First-principles data

At the PBEsol+DMFT level, MnRhCoGa (space group F-43m) shows a maximum long-time d-shell magnetic moment in the paramagnetic phase of 3.573 μ_B and a maximum equal-time d-shell moment of 3.736 μ_B.
According to DD-RSH-CAM, the neutral point defect V_P in TaPO5 (space group P4/nmm) (28-atom cell) (remark: doubtful) has a computed width of the largest electronic gap close to EF of 2.462 eV.
According to r2SCAN, Ba substituting for La in LaPdSi (space group P213) (12.5% Ba) has a unit-cell parameter a of 6.493 Å, an average nearest-neighbor distance at the 20-coordinate dopant site of 3.666 Å and a change in average atomic volume of 1.088 %.
At the r2SCAN level, the point defect Ga_Ni in Nb3NiSe6 (space group P6322) (1 in 4) (remark: not the ground state) shows a unit-cell parameter a of 6.046 Å, a c-axis lattice parameter of 13.19 Å, an average nearest-neighbor distance at the 6-coordinate dopant site of 2.912 Å and a change in average atomic volume of 4.840 %.
According to HSE06, ScCuSeS (space group Cm) has a computed band-gap energy of 1.81 eV.
At the r2SCAN level, a (11-20)-oriented surface of NiAs-type palladium monotelluride (6.2 Å film) (remark: doubtful) shows a mean density of states in a window of roughly ±0.2 eV centred on EF of 0.450 states/eV per atom.
At the HSE06 level, Co substituting for Sn in CaSnO3 (space group R-3) (1 in 8) shows a substitution energy E_sub of 3.55 eV.
According to r2SCAN, Rb2NaNiF6 (space group Fm-3m) has a maximum atom-resolved spin moment of 2.182 μ_B.
At the PBEsol level, NbPtAu (space group Cmcm) shows a formation energy of -0.47 eV atom⁻¹.
At the LDA level, an isolated sheet of InSnTe (space group R-3m) (1 layer) shows a valence band maximum below the vacuum level of 4.96 eV.
According to r2SCAN, the neutral point defect Se_S (site 1 of 6) in Cd4Hg3S6Se (space group R3m) (42-atom cell) has a mean outward relaxation of the nearest neighbours around the defect of 0.085 Å and a maximum displacement of a host atom from its unrelaxed position of 0.095 Å.
According to PBEsol, a (100)-oriented surface of LaRuIrGa2 (space group I-4m2) (8.7 Å film) has a mean density of states in a window of roughly ±0.2 eV centred on EF of 0.759 states/eV per atom.
At the HSE06 level, a (001)-oriented surface of Rb2CoO3 (space group Cmce) (13.0 Å film) (remark: not the ground state) shows a maximum atom-resolved spin moment of 3.092 μ_B.
At the r2SCAN+rVV10 level, Co substituting for Fe in CaFeGaO4 (space group Cmcm) (1 in 6) shows a computed width of the largest electronic gap close to EF of 1.496 eV and a computed ε(lowest unoccupied) − ε(highest occupied) of 1.496 eV.
According to revTPSS, a (100)-oriented surface of germanium oxide (space group Pnma) (4.8 Å film) has a valence band maximum below the vacuum level of 7.35 eV.
According to PBEsol, SrRh2O6 (space group P-31m) (remark: doubtful) has a C44 of 35.81 GPa, a Voigt-Reuss-Hill Poisson ratio ν_VRH of 0.328, a longitudinal acoustic velocity (polycrystalline average) of 5.216 km/s, a transverse wave speed cT in a polycrystalline solid of 2.639 km/s and a θD^el of 370.8 K.
According to r2SCAN+D3(BJ), NbBr2I2 (space group Immm) has a unit-cell parameter a of 7.620 Å, a lattice constant b of 8.576 Å and a c-axis lattice parameter of 10.05 Å.
According to EAM (force field), a (001)-oriented surface of Pd2Au5Ag2 (space group C2/m) (8.1 Å film) has a surface energy per unit area of 1.24 J/m^2.
At the r2SCAN level, the neutral point defect H_i in La2Au3ZnGa4 (space group P-4m2) (30-atom cell) shows a maximum displacement of a host atom from its unrelaxed position of 0.228 Å.
At the r2SCAN level, the point defect Ni_Fe in oP10-iron tetraboride (1 in 8) shows a substitution energy E_sub of 1.09 eV.
At the PET-OMAD-S (machine-learned potential) level, the neutral point defect V_Cu in Ti5Cu2Al3 (space group P-1) (30-atom cell, from the pure elements) shows an energy of formation of 1.77 eV.
At the PBEsol level, Pb2CN2Br2 (space group C2/m) shows an incompressibility of 37 GPa.
At the r2SCAN level, the neutral point defect V_Ti in CsTiTe2 (space group C2/c) (32-atom cell) shows a mean outward relaxation of the nearest neighbours around the defect of 0.080 Å and a maximum displacement of a host atom from its unrelaxed position of 0.262 Å.
At the LDA level, a (100)-oriented surface of SrAu5Ga (space group I-4m2) (7.1 Å film) shows a computed band-gap energy of 0.00 eV.